According to r2SCAN, Bi<sub>4</sub>Ru<sub>2</sub>O<sub>11</sub> (P-1, #2) has a gap slope with pressure of -13.0 meV/GPa, a calculated gap slope with log volume of 1.32 eV, a calculated least direct gap slope with log volume of 1.59 eV, a log moment slope with log volume of 0.23 and a hydrostatic bulk modulus of 101 GPa.
At the r2SCAN level, MgTi<sub>2</sub>O<sub>5</sub> (Cmcm, #63) shows a gap slope with pressure of -23.3 meV/GPa, a calculated gap slope with log volume of 2.27 eV, a calculated least direct gap slope with log volume of 2.30 eV and a hydrostatic bulk modulus of 97.5 GPa. When it is measured, the bulk modulus is 165 GPa (karrooite (pseudobrookite type), ordered cations, K' fixed at 4, high-pressure X-ray diffraction).
According to r2SCAN, Rb<sub>2</sub>Zn<sub>3</sub>S<sub>4</sub> (Ibam, #72) has a gap slope with pressure of 106 meV/GPa, a calculated gap slope with log volume of -3.42 eV, a calculated least direct gap slope with log volume of -3.42 eV and a hydrostatic bulk modulus of 32.4 GPa.
According to r²SCAN+rVV10, C23H32N4 (P1) has a gap slope with pressure of -53.4 meV/GPa, a calculated gap slope with log volume of 0.50 eV, a calculated least direct gap slope with log volume of 0.54 eV and a hydrostatic bulk modulus of 9.4 GPa.
At the r2SCAN level, InAl2CrS6 (C2/c) shows a gap slope with pressure of 40.2 meV/GPa, a calculated gap slope with log volume of -3.18 eV, a calculated least direct gap slope with log volume of -2.29 eV, a log moment slope with log volume of 0.37 and a hydrostatic bulk modulus of 79.1 GPa.
According to r2SCAN, LiScAs2O7 (C2) has a gap slope with pressure of 41.2 meV/GPa, a calculated gap slope with log volume of -3.87 eV, a calculated least direct gap slope with log volume of -3.48 eV and a hydrostatic bulk modulus of 94.0 GPa.
According to r²SCAN+rVV10, Ba<sub>2</sub>GaSbS<sub>5</sub> (Pnma, #62) has a gap slope with pressure of -74.1 meV/GPa, a calculated gap slope with log volume of 2.49 eV, a calculated least direct gap slope with log volume of 2.59 eV and a hydrostatic bulk modulus of 33.6 GPa.
At the r²SCAN+U+rVV10 level, Cs<sub>3</sub>W<sub>2</sub>Cl<sub>9</sub> (P6<sub>3</sub>/mmc, #194) shows a gap slope with pressure of -109 meV/GPa, a calculated gap slope with log volume of 1.77 eV, a calculated least direct gap slope with log volume of 0.88 eV, a log moment slope with log volume of 0.15 and a hydrostatic bulk modulus of 16.2 GPa.